Calculated properties

ωB97M-V/SMD//B3LYP-D4 with no outer waters predicts that [Bi(C2O4)(OH)(H2O)3] in aqueous solution (pentagonal pyramidal, singlet, ligand bound by 2 carboxyl O; ligand, in any protonation state: oxalate) has an IAO-derived charge on the bismuth atom of 1.76 e, a net IAO partial charge on the bound oxalate of -1.54 e, an IAO partial charge of the OH ligand of -0.55 e, a mean IAO partial charge on the H₂O ligands of 0.11 e and a partial charge on the most positive H atom from intrinsic atomic orbital analysis of 0.428 e.